Computed values

## Pa3HfS4 in Pm-3m
r²SCAN results
volume: 20 Å³/atom

## aluminum antimonide in I-43d
r2SCAN+rVV10 results
density: 4.38 g/cm³
energy above competing phases: 188 meV/atom
cohesive energy: 3.32 eV/atom
measured: AlSb (F-43m): density 4.2176 g/cm³ (289 K, specific gravity 16/4 C); AlSb (ZnS type, F-43m): cohesive energy 160 kcal/mol (atomization enthalpy at 298 K, thermochemical cycle)